When Pd20AgAu3 (I4/mmm) is calculated with HSE03, the density of states within about 0.4 eV of the Fermi level is 1.077 states/eV per atom.
We ran r2SCAN meta-GGA on Ca<sub>2</sub>RhPdSn<sub>4</sub> (Amm2) and found that its density of states within about 0.4 eV of the Fermi level is 0.359 states/eV per atom.
We ran DFT-LDA on a neutral tantalum monovacancy (site 2 of 5) in Ta<sub>14</sub>WMo (P4/mmm) (32-site supercell) and found that its density of states within about 0.4 eV of the Fermi level is 1.153 states/eV per atom.
When MgCdTaPd<sub>9</sub> (I4/mmm) is calculated with optPBE-vdW, the density of states within about 0.4 eV of the Fermi level is 0.697 states/eV per atom.
We ran r2SCAN meta-GGA on Zn substituting for Ni in La6NiSn2 (Fm-3m) (1 in 4) and found that its density of states within about 0.4 eV of the Fermi level is 1.002 states/eV per atom.
When CoPt<sub>5</sub>Ni<sub>4</sub> (P4/mmm) is calculated with DFT (PBEsol), the density of states within about 0.4 eV of the Fermi level is 1.401 states/eV per atom, the spin polarisation near the Fermi level is -36.89 %, the shear modulus (Hill average) is 109.6 GPa, the Young's modulus (Hill average) is 287.0 GPa, the elastic constant C11 is 434.9 GPa and the elastic constant C12 is 144.5 GPa.
When Y5Ge3 (P63/mcm) is calculated with HSE12s, the density of states within about 0.4 eV of the Fermi level is 0.449 states/eV per atom.
When LaRhPdGa2 (P4/nmm) is calculated with DFT-LDA, the density of states within about 0.4 eV of the Fermi level is 0.564 states/eV per atom.
When ZrV2 (P63/mmc) is calculated with SOGGA, the density of states within about 0.4 eV of the Fermi level is 1.687 states/eV per atom.
When a neutral tantalum antisite on the platinum site (next to 8 Pt and 4 V) in TaVPt<sub>6</sub> (P4/mmm) (32-site supercell) is calculated with mTASK, the density of states within about 0.4 eV of the Fermi level is 0.601 states/eV per atom, the spin polarisation near the Fermi level is 52.35 %, the net spin moment of the cell is 11.03 μB and the largest spin moment on one atom is 2.505 μB.
When Y<sub>4</sub>PtGa<sub>3</sub> (P1) is calculated with HSE06 hybrid DFT, the density of states within about 0.4 eV of the Fermi level is 0.550 states/eV per atom.
We ran r2SCAN+SOC on iodine incorporated on the sulfur sublattice (4-fold site) in trivanadium tetrasulfide (P6<sub>3</sub>/m) (1 out of 16) and found that its density of states within about 0.4 eV of the Fermi level is 0.459 states/eV per atom.
When a neutral C-on-N antisite (next to 6 Zr) in Zr4NbCN4 (R-3m) (30-atom cell) is calculated with DFT (PBEsol) (remark: doubtful: it relaxed to a cell whose proportions differ from the given one's by over 8%), the density of states within about 0.4 eV of the Fermi level is 0.306 states/eV per atom.
When a neutral Ga vacancy in HfGaS (P4/nmm) (24-atom cell) is calculated with LDA+SOC, the density of states within about 0.4 eV of the Fermi level is 0.362 states/eV per atom.
We ran r2SCAN meta-GGA on Ca<sub>2</sub>ZnNSb (P4/mmm) and found that its density of states within about 0.4 eV of the Fermi level is 0.104 states/eV per atom.
When a neutral calcium monovacancy in CaCuZnAl (R3m) (32-site supercell) is calculated with DFT-LDA, the density of states within about 0.4 eV of the Fermi level is 0.401 states/eV per atom.